compound	space group	case	measured	theory	remark	result
trigonal SnSi₅C₆	P3m1	-	-	MACE-MPA-0+D3(BJ) (machine-learned potential)	-	lowest optical phonon frequency at Γ (imaginary shown as negative) 84.69 cm⁻¹
BaSrHfZrO6	R-3m	-1% uniaxial strain along [1-100]	-	PBEsol	doubtful	orientationally averaged effective hole mass (harmonic average) 1.184 m₀
hexagonal Pt₆Ge₂Si	P6̄2m	-	-	LDA	without LO-TO splitting	highest phonon wavenumber at q = 0 (without LO–TO splitting) 335 cm⁻¹
orthorhombic ordered CuAl₀.₅Ga₀.₅O₂	Imm2	-	-	r2SCAN	-	average electron effective mass 0.57 m₀
cubic Na₄H₃F	Pm3̄m	+1% uniaxial deformation along [110]	-	rev-vdW-DF2	-	energy difference ΔE with respect to the unstrained lattice 0.232 meV per atom; uniaxial tensile stress (negative in compression) 0.537 GPa
tetragonal Ti₂HfCN₂	I4/mmm	-4.5% uniaxial deformation along [001]	-	r2SCAN+D3(BJ)	-	volume per atom 10.1 Å³ per atom
hexagonal Ni₃GaBi	P6̄m2	-	-	AM05	-	density of electronic states g(E) within roughly 0.2 eV on either side of the Fermi level 0.642 states/eV per atom
orthorhombic Ti₄V₃Mn₅	Amm2	-	-	PBE	-	largest on-site spin moment 0.000 μ_B
CLYC (Cs₂LiYCl₆)	-	+2% axial strain along [110] at fixed cross-section	-	r2SCAN	-	low-frequency dielectric constant 10.7
monoclinic Si₆C₅	C2/m	-	-	MACE-MPA-0 (machine-learned potential)	without LO-TO splitting	highest phonon wavenumber at q = 0 (without LO–TO splitting) 678 cm⁻¹
monoclinic CoPS₃	C2/m	-	-	rVV10	doubtful: differences from other cells or methods may come from unequal k-meshes, smearings or other settings	lowest optical phonon frequency at Γ (imaginary shown as negative) 96.29 cm⁻¹
rhombohedral Bi₂Se₃	R3̄m	ε_biax = +0.8% in the (0001) plane	unstrained Bi2Se3 (tetradymite type, R-3m): band gap = 0.28 eV	HSE06@PBE	-	calculated Eg^dir 0.482 eV
monoclinic ordered SnS₀.₂₅Se₁.₇₅	Pm	-	-	r2SCAN+rVV10	-	calculated bandgap 0.00 eV
tetragonal Fe₅Co₂Ni₃	P4/mmm	under +3.38% shear between [001] and [110]	-	MACE-MPA-0 (machine-learned potential)	-	energy difference ΔE with respect to the unstrained lattice 4.132 meV per atom; stress in shear 3.419 GPa
orthorhombic ordered Hf₀.₅Zr₀.₅As₂	Pmn2₁	ε_biax = +3% in the (100) plane	-	PBE	-	density of electronic states g(E) within roughly 0.4 eV on either side of the Fermi level 0.180 states/eV per atom
Hg3SeTe2	P3m1	-	-	PET-OMAD-S (machine-learned potential)	-	volume per atom 32.7 Å³ per atom